Be3ZnTe4 in P-43m, Sb replacing Te (SbTe), 1 of 32 replaced by DFT (r2SCAN) → substitutional energy 1.89 eV
Mg15Y in P-6m2, Cd replacing Mg (CdMg) (site 1 of 5), 1 of 45 replaced by hybrid DFT (HSE06) → substitutional energy -0.24 eV
ScAg2GaS4 in I-4, Hg substituting for Ga, 1 in 5 by DFT (PBEsol) → substitutional energy 2.38 eV
InGa3As4 in Pm, Ge replacing As (GeAs) (site 3 of 4), 1 of 16 replaced by hybrid DFT (HSE06) → substitutional energy 1.64 eV